First-principles data

With r2SCAN on HSE06 geometries, we obtain for a Si dopant on a La site (Si(La)) in A-lanthanum sesquioxide (charge 0, spin 1/2, about Cs symmetry, nucleus: La with 7 O at 2.33 to 2.84 Å, 3.8 Å from the atom with the most spin) (remark: this charge is never the stable one; probably depends on the cell's size) a local spin population from Voronoi analysis of 0.112 electrons. With DD-PBE0 on HSE06 geometries, we obtain for the Nb-Cl pair (Nb(Zr)–Cl(O)) in monoclinic zirconium(IV) oxide (charge +1, spin 1/2, on the O site with 3 Zr at a mean 2.09 Å, about C1 symmetry, nucleus: Cl with 1 Nb at 2.37 Å, 2 Zr at 2.45 to 2.62 Å and 3 O at 2.63 to 2.70 Å, part of the defect, 2.37 Å from the atom with the most spin) a local spin population from Voronoi analysis of 0.024 electrons. With PBEsol on HSE06 geometries, we obtain for the O-P pair (O(i)–P(C)) in 4H-carborundum (4H polytype, charge 0, spin 1/2, on the quasi-cubic site of C, about C1 symmetry, nucleus: Si with 4 C at 1.91 to 1.93 Å, 3.18 Å from the atom with the most spin) (remark: this charge is never the stable one; probably depends on the cell's size; sensitive to the k-mesh) a local spin population from Voronoi analysis of 0.009 electrons. With r2SCAN on HSE06 geometries, we obtain for F on O's site next to F on O's site in HfZrO4 (Pc) (polar orthorhombic phase, Hf and Zr in alternate (001) planes, charge -1, spin 1/2, on the O site with 1 Hf and 2 Zr at a mean 2.11 Å and the O site with 1 Hf and 2 Zr at a mean 2.11 Å, about C1 symmetry, nucleus: Zr with 5 O at 2.17 to 2.80 Å and 2 F at 2.20 to 2.32 Å, with the most spin) (remark: this charge is never the stable one) a local spin population from Voronoi analysis of 0.425 electrons. With PBEsol on HSE06 geometries, we obtain for the P-B pair (P(Si)–B(Si)) in sinoite (disilicon dinitride oxide) (charge +1, spin 1/2, about C1 symmetry, nucleus: Si with 1 O at 1.60 Å and 3 N at 1.70 to 1.81 Å, 1.81 Å from the atom with the most spin) (remark: not fully relaxed) a local spin population from Voronoi analysis of -0.001 electrons. Calculations on La on Hf's site next to interstitial Li in monoclinic HfO2 (P21/c) (charge +2, spin 1, about C1 symmetry, nucleus: La with 7 O at 2.29 to 2.44 Å, part of the defect, 2.38 Å from the atom with the most spin) with r2SCAN on HSE06 geometries yield a local spin population from Voronoi analysis of 0.041 electrons. Calculations on a Sb dopant on a Hf site (Sb(Hf)) in zircon-type hafnium(IV) silicate (charge 0, spin 1/2, about D2d symmetry, nucleus: O with 1 Si at 1.62 Å and 2 Hf at 2.11 to 2.27 Å, 4.54 Å from the atom with the most spin, mean of 4 alike) with r2SCAN on HSE06 geometries (remark: this charge is never the stable one) yield a local spin population from Voronoi analysis of 0.011 electrons. Calculations on an interstitial Ta atom (Ta(i)) in sapphire (aluminum(III) oxide) (charge 0, spin 1/2, about C1 symmetry, nucleus: Ta with 6 O at 2.16 to 2.22 Å and 2 Al at 2.31 Å, part of the defect and with the most spin) with DD-PBE0 on HSE06 geometries yield a local spin population from Voronoi analysis of 0.681 electrons. With hybrid DFT (HSE06), we obtain for the Zn-Zn pair (Zn(Ga)–Zn(Ga)) in gallium monophosphide (charge -1, spin 1/2, about C2v symmetry, nucleus: P with 2 Ga at 2.32 Å and 2 Zn at 2.39 Å, with the most spin) (remark: probably depends on the cell's size) a local spin population from Voronoi analysis of 0.236 electrons, an atomic s spin population ρ_s (PAW sphere) of 0.004 electrons, an integrated p spin density inside the atomic PAW sphere of 0.143 electrons and a N_d↑ − N_d↓ in the atom's PAW sphere of 0.001 electrons. Calculations on Co on Ge's site in diamond-cubic Ge (Fd-3m) (at the measured lattice, charge -1, spin 1, about C3v symmetry, nucleus: Ge with 4 Ge at 2.44 to 2.45 Å, 6.18 Å from the atom with the most spin, mean of 6 alike) with PBEsol on HSE06 geometries (remark: a mean over unlike nuclei or directions; sensitive to the k-mesh) yield a local spin population from Voronoi analysis of 0.018 electrons. With PBEsol on HSE06 geometries, we obtain for the Mn-As pair (Mn(Ga)–As(N)) in gallium mononitride (charge 0, spin 2, about C3v symmetry, nucleus: Mn with 3 N at 1.99 to 2.00 Å and 1 As at 2.31 Å, part of the defect and with the most spin) a local spin population from Voronoi analysis of 3.576 electrons. Calculations on an interstitial Be atom (Be(i)) in elemental silicon (charge +1, spin 1/2, about D3d symmetry, nucleus: Si with 1 Be at 2.30 Å and 4 Si at 2.35 to 2.43 Å, 2.3 Å from the atom with the most spin, mean of 6 alike) with DD-PBE0 on HSE06 geometries yield a local spin population from Voronoi analysis of 0.023 electrons.